Cd1 S8 Zn7 [P3m1] was studied in GGA-PBE, where its calculated lowest direct band-gap energy E_dir equals 1.872 eV.